DFT results

DFT-r2SCAN gives PtCo3 [Fmmm] a bulk modulus of 205 GPa.
optB88-vdW gives CaSn$_{2}$S$_{3}$ [I4/mmm] a bulk modulus of 57 GPa.